Relaxed structures from a DFT study of Sb substituting for Si at the metastable form of the coincidence interface of tetragonal MoSi2(110) with O-terminated α-quartz SiO2(0001)

They can include metastable forms and reference structures, such as a clean host or a free molecule. Learned potentials proposed many of the starting structures, and made any amorphous part.

A slab (Mo47O84SbSi128, net moment 3.6 μB), relaxed in r2SCAN with the first 48 atoms held:
260
Lattice="13.5521 0 0 6.7438 11.755 0 0 0 35.91" pbc="T T F"
Si 11.629 4.915 14.984
Si 16.412 6.561 15.229
Si 6.897 3.696 15.343
Si 12.889 10.057 15.307
Si 10.749 0.169 15.443
Si 2.037 1.526 15.464
O 11.441 3.391 15.498
Si 7.869 8.209 15.552
O 16.243 5.187 16.089
O 13.506 8.804 16.125
O 2.252 0.127 16.235
O 16.265 7.817 16.206
O 7.321 2.45 16.288
O 6.627 4.956 16.338
O 11.479 5.898 16.261
O 17.121 10.687 16.451
O 12.354 11.065 16.483
O 11.217 1.247 16.599
O 8.364 7.029 16.608
O 7.086 9.258 16.568
O 1.825 2.641 16.655
Si 11.406 2.902 17.094
Si 16.162 5.183 17.779
Si 13.852 8.949 17.808
Si 11.579 5.293 17.901
Si 15.999 10.393 17.863
Si 7.041 2.45 17.971
Si 7.023 5.032 18.02
Si 9.335 6.453 18.048
Si 6.999 10.368 17.986
Si 11.564 10.442 18.001
Si 2.583 2.683 18.193
Mo 13.804 3.891 18.23
Mo 16.165 7.792 18.203
Mo 9.335 11.605 18.162
Mo 18.325 11.553 18.248
Mo 4.813 3.811 18.348
Mo 9.316 3.824 18.268
Si 13.864 6.447 18.31
Mo 7.016 7.773 18.266
Mo 11.55 7.816 18.341
Mo 13.792 11.643 18.301
Si 9.194 1.23 18.445
Si 4.851 1.255 18.372
Si 4.839 6.353 18.38
Si 9.421 9.106 18.389
Si 18.327 9.046 18.489
Si 13.203 1.589 18.633
O 3.875 2.511 6.5
O 10.235 9.239 6.722
O 4.839 1.275 6.78
O 8.738 5.081 6.781
O 5.33 7.556 6.796
O 12.907 1.069 6.861
O 15.031 11.206 6.994
O 15.059 5.227 7.106
O 7.734 10.999 7.83
Si 4.479 2.308 7.988
O 8.232 6.041 7.978
O 17.541 9.392 7.969
Si 13.519 0.513 8.241
Si 9.959 9.834 8.201
O 15.643 4.262 8.257
Si 9.052 4.679 8.316
Si 5.043 8.124 8.28
O 9.097 11.274 8.268
O 16.185 9.051 8.382
Si 15.353 10.524 8.404
O 5.633 3.259 8.568
Si 14.589 5.442 8.643
O 10.537 4.722 8.891
O 6.376 8.698 8.984
O 9.104 8.717 9.006
O 11.324 10.267 8.961
O 12.277 0.007 9.149
O 14.401 1.549 9.118
O 8.247 3.5 9.056
O 13.101 5.118 9.102
O 3.6 1.774 9.21
O 14.002 10.1 9.202
O 4.311 7.11 9.308
O 16.296 11.527 9.266
O 15.155 6.668 9.516
Si 6.76 3.431 9.706
Si 7.73 8.614 9.85
Si 11.732 4.973 9.939
Si 2.19 1.686 9.991
Si 12.583 10.153 9.962
Si 17.695 11.65 10.052
Si 16.591 6.888 10.26
O 6.503 4.807 10.513
O 7.72 7.203 10.638
O 6.719 2.169 10.703
O 2.067 3.097 10.775
O 11.42 6.326 10.767
O 12.418 8.804 10.837
O 10.794 1.247 10.928
O 11.861 3.711 10.94
O 7.77 9.832 10.926
O 3.319 5.496 11.048
O 17.889 10.363 11.031
O 12.562 11.431 10.965
O 2.284 0.476 11.071
O 16.436 8.121 11.305
Si 7.165 5.938 11.452
Si 6.373 0.979 11.725
Si 11.92 7.546 11.701
Si 11.226 2.506 11.812
Si 2.562 4.263 11.755
Si 8.366 10.994 11.862
Si 17.179 9.345 12.06
O 8.471 5.3 12.175
O 14.731 4.819 12.386
O 7.759 0.608 12.498
O 6.012 6.393 12.492
O 9.906 3.073 12.572
O 13.175 7.026 12.583
O 10.682 8.018 12.654
O 7.103 11.537 12.722
O 5.232 1.494 12.765
O 3.614 3.662 12.818
O 9.528 10.409 12.841
O 12.352 1.992 12.866
O 16.079 10.19 12.91
O 18.321 8.713 13.036
Si 9.235 4.381 13.247
Si 14.055 5.915 13.348
Si 5.428 7.36 13.64
Si 15.215 11.387 13.56
Si 13.136 0.828 13.657
Si 4.443 2.581 13.665
Si 10.251 9.217 13.651
O 10.439 5.234 13.931
O 15.244 6.666 14.124
O 13.086 5.095 14.348
O 8.139 3.957 14.357
O 11.607 9.699 14.394
O 9.471 0.507 14.526
O 4.319 6.571 14.508
O 14.038 10.761 14.459
O 18.806 11.71 14.535
O 14.227 1.552 14.611
O 3.372 1.828 14.619
O 5.531 3.379 14.558
O 6.722 7.722 14.559
O 9.173 8.722 14.78
Mo 1.443 1.856 20.423
Si 8.217 3.176 20.432
Si 10.45 4.476 20.377
Si 14.954 4.503 20.421
Si 14.996 7.119 20.445
Si 12.707 8.432 20.438
Si 8.195 11.011 20.417
Si 12.713 10.994 20.432
Si 17.191 11.009 20.417
Si 3.675 0.537 20.473
Si 8.174 0.525 20.536
Mo 10.476 1.849 20.518
Mo 5.932 1.86 20.545
Si 3.693 3.2 20.491
Si 12.69 3.279 20.45
Si 5.945 4.451 20.458
Mo 3.679 5.804 20.536
Mo 8.198 5.799 20.473
Mo 12.717 5.817 20.492
Si 5.954 7.087 20.5
Si 10.465 7.106 20.466
Si 8.159 8.386 20.459
Si 17.175 8.394 20.546
Mo 5.943 9.702 20.54
Mo 14.969 9.703 20.54
Si 12.713 0.45 20.597
Mo 10.431 9.721 20.553
Si 4.828 1.217 22.725
Si 9.357 1.223 22.713
Si 13.864 1.234 22.738
Si 2.542 2.524 22.718
Mo 9.338 3.825 22.742
Mo 13.845 3.825 22.725
Si 7.08 5.137 22.722
Si 11.589 5.15 22.727
Si 16.1 5.14 22.748
Si 4.793 6.428 22.73
Si 9.307 6.428 22.699
Si 13.825 6.453 22.716
Mo 11.58 7.754 22.744
Si 9.32 9.056 22.727
Si 13.846 9.066 22.729
Si 18.36 9.056 22.741
Si 16.076 10.352 22.743
Si 7.071 2.517 22.755
Si 11.585 2.526 22.763
Mo 4.809 3.825 22.757
Mo 7.059 7.739 22.76
Mo 16.096 7.741 22.774
Si 7.059 10.346 22.76
Si 11.579 10.36 22.765
Mo 9.292 11.684 22.751
Mo 13.826 11.671 22.784
Mo 18.341 11.669 22.766
Si 10.45 7.112 24.934
Si 3.671 0.537 24.978
Si 12.705 0.543 25.021
Si 8.207 0.582 25.034
Mo 1.428 1.878 24.985
Mo 5.935 1.869 25.019
Mo 10.484 1.874 25.046
Si 3.688 3.178 25.037
Si 8.222 3.185 24.989
Si 5.918 4.45 25.003
Si 10.46 4.495 25.018
Si 14.963 4.501 25.007
Mo 3.676 5.775 24.997
Mo 8.195 5.781 25.002
Mo 12.706 5.816 24.986
Si 5.939 7.083 25.015
Si 14.975 7.138 25.025
Si 8.174 8.377 25.017
Si 17.233 8.409 24.989
Mo 5.926 9.703 24.98
Mo 10.426 9.701 24.984
Mo 14.969 9.723 25.015
Si 8.17 11 25.019
Si 17.216 11.011 25.046
Si 12.707 3.205 25.062
Si 12.73 8.431 25.053
Si 12.709 11 25.069
Si 13.789 1.399 27.132
Si 4.746 1.089 27.229
Si 2.573 2.333 27.219
Si 7.123 2.559 27.216
Mo 9.373 3.842 27.177
Mo 13.888 3.912 27.206
Si 6.997 5.065 27.22
Si 9.397 6.449 27.23
Mo 7.06 7.652 27.175
Mo 11.575 7.78 27.195
Mo 16.136 7.808 27.192
Si 18.402 8.988 27.248
Si 7.039 10.12 27.239
Mo 9.208 11.602 27.2
Mo 18.372 11.671 27.241
Mo 4.789 3.745 27.286
Si 11.641 5.175 27.317
Si 16.153 5.318 27.272
Si 4.798 6.414 27.261
Si 13.899 6.475 27.285
Si 9.324 9.005 27.274
Si 11.454 10.338 27.314
Si 16.059 10.412 27.274
Mo 13.796 11.715 27.255
Si 9.367 1.222 27.429
Mo 11.541 2.564 27.477
Mo 13.796 9.132 27.63
Si 7.094 11.727 28.92
Si 2.475 3.783 28.964
Si 5.882 1.909 29.085
Si 12.748 7.255 29.332
Sb 8.197 5.738 29.366
Si 14.976 7.781 29.403

A slab (Mo47O84SbSi128, net moment 3.6 μB), relaxed in r2SCAN with the first 48 atoms held:
260
Lattice="13.5521 0 0 6.7438 11.755 0 0 0 35.91" pbc="T T F"
Si 11.629 4.915 14.984
Si 16.412 6.561 15.229
Si 6.897 3.696 15.343
Si 12.889 10.057 15.307
Si 10.749 0.169 15.443
Si 2.037 1.526 15.464
O 11.441 3.391 15.498
Si 7.869 8.209 15.552
O 16.243 5.187 16.089
O 13.506 8.804 16.125
O 2.252 0.127 16.235
O 16.265 7.817 16.206
O 7.321 2.45 16.288
O 6.627 4.956 16.338
O 11.479 5.898 16.261
O 17.121 10.687 16.451
O 12.354 11.065 16.483
O 11.217 1.247 16.599
O 8.364 7.029 16.608
O 7.086 9.258 16.568
O 1.825 2.641 16.655
Si 11.406 2.902 17.094
Si 16.162 5.183 17.779
Si 13.852 8.949 17.808
Si 11.579 5.293 17.901
Si 15.999 10.393 17.863
Si 7.041 2.45 17.971
Si 7.023 5.032 18.02
Si 9.335 6.453 18.048
Si 6.999 10.368 17.986
Si 11.564 10.442 18.001
Si 2.583 2.683 18.193
Mo 13.804 3.891 18.23
Mo 16.165 7.792 18.203
Mo 9.335 11.605 18.162
Mo 18.325 11.553 18.248
Mo 4.813 3.811 18.348
Mo 9.316 3.824 18.268
Si 13.864 6.447 18.31
Mo 7.016 7.773 18.266
Mo 11.55 7.816 18.341
Mo 13.792 11.643 18.301
Si 9.194 1.23 18.445
Si 4.851 1.255 18.372
Si 4.839 6.353 18.38
Si 9.421 9.106 18.389
Si 18.327 9.046 18.489
Si 13.203 1.589 18.633
O 3.881 2.501 6.5
O 10.235 9.24 6.721
O 4.844 1.265 6.787
O 8.739 5.079 6.781
O 5.327 7.556 6.794
O 12.908 1.067 6.859
O 15.032 11.206 6.994
O 15.057 5.23 7.103
O 7.735 10.998 7.83
Si 4.482 2.303 7.989
O 8.233 6.041 7.977
O 17.542 9.392 7.97
Si 13.52 0.512 8.24
Si 9.96 9.833 8.201
O 15.642 4.261 8.251
Si 9.052 4.678 8.316
Si 5.044 8.123 8.279
O 9.097 11.273 8.269
O 16.186 9.05 8.382
Si 15.354 10.523 8.403
O 5.633 3.257 8.569
Si 14.589 5.442 8.641
O 10.537 4.72 8.891
O 6.377 8.697 8.983
O 9.104 8.716 9.005
O 11.325 10.265 8.961
O 12.277 0.007 9.148
O 14.402 1.549 9.117
O 8.248 3.499 9.056
O 13.101 5.118 9.102
O 3.6 1.774 9.211
O 14.002 10.099 9.202
O 4.312 7.109 9.307
O 16.296 11.525 9.266
O 15.156 6.666 9.515
Si 6.761 3.431 9.706
Si 7.73 8.614 9.849
Si 11.732 4.974 9.938
Si 2.19 1.686 9.991
Si 12.584 10.153 9.962
Si 17.696 11.651 10.051
Si 16.591 6.887 10.26
O 6.504 4.807 10.511
O 7.721 7.203 10.637
O 6.719 2.17 10.706
O 2.065 3.099 10.772
O 11.42 6.328 10.763
O 12.419 8.805 10.84
O 10.794 1.25 10.924
O 11.861 3.714 10.943
O 7.771 9.832 10.924
O 3.32 5.497 11.049
O 17.889 10.366 11.033
O 12.562 11.432 10.963
O 2.282 0.477 11.073
O 16.437 8.123 11.303
Si 7.166 5.938 11.452
Si 6.375 0.979 11.726
Si 11.921 7.546 11.7
Si 11.227 2.506 11.811
Si 2.563 4.262 11.754
Si 8.366 10.993 11.862
Si 17.18 9.345 12.06
O 8.472 5.299 12.174
O 14.733 4.816 12.39
O 7.762 0.605 12.496
O 6.014 6.392 12.492
O 9.907 3.072 12.573
O 13.176 7.023 12.58
O 10.683 8.016 12.655
O 7.104 11.534 12.724
O 5.236 1.49 12.769
O 3.618 3.658 12.813
O 9.529 10.408 12.839
O 12.353 1.989 12.864
O 16.079 10.187 12.912
O 18.322 8.712 13.035
Si 9.235 4.38 13.247
Si 14.056 5.914 13.349
Si 5.428 7.359 13.64
Si 15.215 11.386 13.56
Si 13.136 0.826 13.657
Si 4.445 2.579 13.665
Si 10.251 9.216 13.651
O 10.439 5.234 13.93
O 15.244 6.667 14.124
O 13.086 5.095 14.349
O 8.138 3.956 14.356
O 11.607 9.699 14.395
O 9.471 0.506 14.526
O 4.319 6.571 14.508
O 14.038 10.762 14.459
O 18.806 11.71 14.536
O 14.227 1.551 14.611
O 3.371 1.828 14.618
O 5.531 3.379 14.558
O 6.721 7.722 14.56
O 9.173 8.722 14.779
Mo 1.442 1.856 20.419
Si 8.218 3.177 20.433
Si 12.688 3.28 20.447
Si 10.448 4.474 20.383
Si 14.953 4.502 20.42
Si 14.993 7.119 20.445
Si 12.705 8.431 20.44
Si 8.195 11.011 20.421
Si 12.713 10.994 20.435
Si 17.191 11.009 20.416
Si 3.676 0.538 20.476
Si 8.177 0.527 20.536
Mo 10.476 1.848 20.517
Mo 5.934 1.86 20.543
Si 3.693 3.199 20.489
Si 5.949 4.453 20.455
Mo 3.677 5.805 20.532
Mo 8.201 5.8 20.472
Mo 12.714 5.817 20.493
Si 5.957 7.087 20.5
Si 10.465 7.107 20.468
Si 8.16 8.385 20.461
Si 17.176 8.394 20.546
Mo 5.943 9.703 20.541
Mo 14.968 9.703 20.537
Si 12.711 0.448 20.593
Mo 10.431 9.721 20.554
Si 4.83 1.216 22.749
Si 9.355 1.225 22.724
Si 13.859 1.231 22.724
Si 2.539 2.52 22.708
Mo 4.808 3.832 22.735
Mo 13.842 3.823 22.719
Si 7.082 5.132 22.73
Si 11.588 5.148 22.738
Si 16.097 5.14 22.739
Si 4.793 6.43 22.726
Si 9.308 6.427 22.698
Si 13.824 6.451 22.717
Si 9.322 9.06 22.735
Si 13.843 9.066 22.728
Si 18.362 9.055 22.741
Si 16.077 10.351 22.736
Si 7.08 2.523 22.752
Si 11.581 2.528 22.76
Mo 9.336 3.822 22.752
Mo 7.06 7.741 22.761
Mo 16.093 7.742 22.769
Mo 11.578 7.754 22.752
Si 7.062 10.344 22.768
Si 11.576 10.364 22.763
Mo 9.29 11.682 22.751
Mo 13.834 11.665 22.775
Mo 18.34 11.666 22.765
Mo 5.912 1.861 24.949
Si 3.679 0.549 25.01
Si 12.704 0.541 25.012
Si 8.194 0.609 25.046
Mo 1.407 1.87 24.967
Si 3.693 3.185 24.986
Si 5.908 4.414 25.002
Si 10.445 4.49 25.023
Si 14.95 4.501 24.99
Mo 3.674 5.778 24.975
Mo 8.191 5.788 24.996
Mo 12.706 5.809 24.996
Si 5.935 7.079 25.002
Si 10.453 7.108 24.954
Si 14.967 7.13 25.034
Si 8.181 8.377 25.022
Si 17.235 8.404 24.985
Mo 5.935 9.693 24.994
Mo 10.429 9.708 25
Mo 14.975 9.715 25.006
Si 8.183 11.011 25.032
Si 17.211 11.014 25.024
Mo 10.49 1.877 25.051
Si 8.2 3.171 25.055
Si 12.695 3.198 25.071
Si 12.727 8.425 25.052
Si 12.713 11.006 25.051
Si 13.761 1.378 27.14
Si 2.509 2.497 27.066
Si 6.922 5.115 27.108
Si 4.922 1.175 27.178
Mo 9.395 3.835 27.234
Mo 13.864 3.893 27.205
Si 16.152 5.25 27.231
Si 9.395 6.443 27.242
Mo 7.074 7.636 27.198
Mo 11.583 7.786 27.212
Mo 16.133 7.774 27.189
Si 18.393 9.006 27.246
Si 7.085 10.155 27.245
Mo 13.854 11.637 27.215
Mo 18.385 11.648 27.209
Mo 9.276 11.655 27.245
Mo 4.714 3.813 27.259
Si 11.618 5.164 27.315
Si 13.895 6.442 27.35
Si 4.778 6.451 27.253
Si 9.342 9.031 27.271
Si 11.489 10.376 27.329
Si 16.13 10.355 27.26
Si 9.364 1.173 27.353
Mo 11.514 2.557 27.541
Mo 13.81 9.159 27.586
Si 3.515 1.682 29.05
Sb 7.076 3.431 29.021
Si 7.008 11.721 28.968
Si 2.361 3.767 29.061
Si 8.017 5.977 29.109
Si 12.745 7.36 29.357
Si 14.987 7.755 29.384

A slab (Mo47O84Si129, net moment 3.6 μB), relaxed in r2SCAN with the first 48 atoms held:
260
Lattice="13.5521 0 0 6.7438 11.755 0 0 0 35.91" pbc="T T F"
Si 11.629 4.915 14.984
Si 16.412 6.561 15.229
Si 6.897 3.696 15.343
Si 12.889 10.057 15.307
Si 10.749 0.169 15.443
Si 2.037 1.526 15.464
O 11.441 3.391 15.498
Si 7.869 8.209 15.552
O 16.243 5.187 16.089
O 13.506 8.804 16.125
O 2.252 0.127 16.235
O 16.265 7.817 16.206
O 7.321 2.45 16.288
O 6.627 4.956 16.338
O 11.479 5.898 16.261
O 17.121 10.687 16.451
O 12.354 11.065 16.483
O 11.217 1.247 16.599
O 8.364 7.029 16.608
O 7.086 9.258 16.568
O 1.825 2.641 16.655
Si 11.406 2.902 17.094
Si 16.162 5.183 17.779
Si 13.852 8.949 17.808
Si 11.579 5.293 17.901
Si 15.999 10.393 17.863
Si 7.041 2.45 17.971
Si 7.023 5.032 18.02
Si 9.335 6.453 18.048
Si 6.999 10.368 17.986
Si 11.564 10.442 18.001
Si 2.583 2.683 18.193
Mo 13.804 3.891 18.23
Mo 16.165 7.792 18.203
Mo 9.335 11.605 18.162
Mo 18.325 11.553 18.248
Mo 4.813 3.811 18.348
Mo 9.316 3.824 18.268
Si 13.864 6.447 18.31
Mo 7.016 7.773 18.266
Mo 11.55 7.816 18.341
Mo 13.792 11.643 18.301
Si 9.194 1.23 18.445
Si 4.851 1.255 18.372
Si 4.839 6.353 18.38
Si 9.421 9.106 18.389
Si 18.327 9.046 18.489
Si 13.203 1.589 18.633
O 3.875 2.511 6.5
O 10.233 9.235 6.722
O 4.838 1.272 6.779
O 8.733 5.081 6.785
O 5.327 7.551 6.796
O 12.909 1.067 6.858
O 15.031 11.202 6.992
O 15.06 5.224 7.105
O 7.732 10.995 7.83
Si 4.479 2.304 7.988
O 8.226 6.036 7.985
O 17.541 9.39 7.973
Si 13.518 0.51 8.239
Si 9.958 9.83 8.201
O 15.645 4.258 8.255
Si 9.05 4.676 8.318
Si 5.041 8.12 8.281
O 9.095 11.271 8.267
O 16.184 9.049 8.386
Si 15.352 10.522 8.403
O 5.634 3.252 8.569
Si 14.589 5.437 8.642
O 10.536 4.72 8.889
O 6.376 8.691 8.984
O 9.102 8.714 9.006
O 11.322 10.265 8.961
O 12.272 0.004 9.144
O 14.399 1.545 9.119
O 8.249 3.493 9.057
O 13.101 5.112 9.101
O 3.598 1.771 9.209
O 14 10.098 9.201
O 4.309 7.106 9.309
O 16.291 11.527 9.266
O 15.153 6.663 9.516
Si 6.76 3.429 9.707
Si 11.731 4.971 9.938
Si 7.729 8.612 9.851
Si 2.189 1.684 9.991
Si 12.582 10.152 9.961
Si 17.693 11.649 10.05
Si 16.588 6.885 10.261
O 6.505 4.809 10.507
O 7.721 7.205 10.645
O 6.718 2.172 10.711
O 2.064 3.098 10.77
O 11.421 6.327 10.762
O 12.417 8.805 10.839
O 10.795 1.247 10.925
O 11.858 3.712 10.942
O 7.768 9.835 10.921
O 17.885 10.362 11.03
O 12.561 11.432 10.962
O 2.283 0.477 11.074
O 3.318 5.495 11.051
O 16.433 8.12 11.305
Si 7.168 5.934 11.452
Si 6.376 0.976 11.727
Si 11.922 7.544 11.699
Si 11.228 2.503 11.812
Si 2.563 4.258 11.754
Si 8.367 10.992 11.861
Si 17.18 9.341 12.059
O 8.474 5.291 12.169
O 14.735 4.811 12.393
O 7.765 0.599 12.492
O 6.017 6.382 12.497
O 9.909 3.067 12.578
O 13.179 7.02 12.577
O 10.686 8.012 12.657
O 7.106 11.53 12.728
O 5.24 1.485 12.775
O 3.62 3.652 12.809
O 9.532 10.404 12.835
O 12.356 1.988 12.861
O 16.084 10.183 12.917
O 18.326 8.707 13.028
Si 9.236 4.377 13.247
Si 14.057 5.912 13.349
Si 5.43 7.355 13.639
Si 15.217 11.383 13.561
Si 13.137 0.825 13.658
Si 4.446 2.576 13.666
Si 10.252 9.214 13.65
O 10.439 5.232 13.93
O 15.244 6.666 14.123
O 13.086 5.096 14.349
O 8.138 3.957 14.356
O 11.607 9.698 14.395
O 9.471 0.506 14.526
O 4.319 6.571 14.508
O 14.038 10.761 14.458
O 18.806 11.71 14.535
O 14.227 1.552 14.611
O 3.372 1.828 14.62
O 5.531 3.38 14.558
O 6.722 7.721 14.56
O 9.173 8.721 14.779
Mo 1.442 1.856 20.42
Si 8.217 3.176 20.432
Si 12.688 3.28 20.448
Si 10.448 4.474 20.384
Si 14.953 4.502 20.421
Si 14.994 7.119 20.445
Si 12.705 8.431 20.441
Si 8.196 11.012 20.421
Si 12.713 10.994 20.435
Si 17.19 11.009 20.416
Si 3.676 0.537 20.476
Si 8.177 0.526 20.537
Mo 10.476 1.848 20.518
Mo 5.933 1.859 20.543
Si 3.692 3.199 20.487
Si 5.948 4.453 20.455
Mo 3.677 5.805 20.532
Mo 8.2 5.8 20.47
Mo 12.715 5.817 20.494
Si 5.956 7.088 20.499
Si 10.466 7.107 20.467
Si 8.16 8.386 20.46
Si 17.175 8.394 20.547
Mo 5.943 9.703 20.541
Mo 14.968 9.702 20.537
Si 12.711 0.449 20.593
Mo 10.432 9.721 20.554
Si 9.354 1.225 22.726
Si 13.859 1.231 22.725
Si 2.539 2.52 22.709
Mo 4.807 3.831 22.734
Mo 13.843 3.824 22.72
Si 7.083 5.134 22.723
Si 11.589 5.149 22.738
Si 16.097 5.139 22.741
Si 4.792 6.43 22.725
Si 9.31 6.43 22.693
Si 13.825 6.451 22.719
Si 9.323 9.06 22.735
Si 13.844 9.065 22.729
Si 18.362 9.056 22.74
Si 16.077 10.352 22.736
Si 4.831 1.215 22.75
Si 7.082 2.52 22.751
Si 11.581 2.528 22.76
Mo 9.336 3.822 22.752
Mo 7.06 7.742 22.758
Mo 16.094 7.742 22.771
Mo 11.579 7.754 22.753
Si 7.063 10.345 22.768
Si 11.577 10.363 22.764
Mo 9.291 11.682 22.752
Mo 13.834 11.664 22.775
Mo 18.34 11.667 22.766
Mo 5.91 1.859 24.949
Si 3.681 0.546 25.012
Si 12.703 0.544 25.01
Si 8.193 0.606 25.047
Mo 1.41 1.871 24.969
Si 3.697 3.18 24.997
Si 5.9 4.413 24.978
Si 10.452 4.488 25.013
Si 14.952 4.503 24.991
Mo 3.675 5.775 24.979
Mo 8.198 5.787 24.98
Mo 12.709 5.807 24.998
Si 5.935 7.084 25
Si 10.452 7.106 24.958
Si 14.968 7.131 25.04
Si 8.182 8.377 25.02
Si 17.234 8.405 24.986
Mo 5.936 9.696 24.994
Mo 10.43 9.708 25
Mo 14.976 9.714 25.007
Si 8.184 11.009 25.034
Si 17.212 11.014 25.025
Mo 10.488 1.88 25.052
Si 8.193 3.172 25.064
Si 12.696 3.196 25.077
Si 12.724 8.421 25.055
Si 12.714 11.001 25.052
Si 6.906 5.133 27.047
Si 13.756 1.378 27.142
Si 2.497 2.49 27.071
Si 4.931 1.164 27.176
Mo 9.371 3.83 27.229
Mo 13.868 3.893 27.206
Si 16.164 5.257 27.24
Mo 7.074 7.647 27.186
Mo 11.575 7.783 27.216
Mo 16.138 7.774 27.193
Si 18.4 9.004 27.245
Mo 13.854 11.629 27.216
Mo 9.277 11.654 27.247
Mo 18.383 11.655 27.207
Mo 4.738 3.797 27.302
Si 11.609 5.163 27.317
Si 9.373 6.432 27.265
Si 4.782 6.457 27.261
Si 9.338 9.028 27.269
Si 7.086 10.158 27.251
Si 11.485 10.37 27.332
Si 16.133 10.354 27.259
Si 9.355 1.183 27.352
Si 13.895 6.439 27.356
Mo 11.517 2.556 27.553
Mo 13.81 9.152 27.585
Si 7.129 3.456 28.591
Si 3.534 1.681 29.033
Si 7.004 11.722 28.969
Si 2.385 3.77 29.062
Si 7.97 5.704 29.075
Si 12.74 7.356 29.362
Si 14.982 7.758 29.385
